Formula & Space group & System & Functional & Computed VBM–CBM gap [eV] & measured \\
\hline
orthorhombic InS(010) slab & Pnnm & film thickness 5.3 Å & HSE06 & 0.00 & bulk InS (β, orthorhombic, Pnnm): band gap 2.07 eV (indirect) \\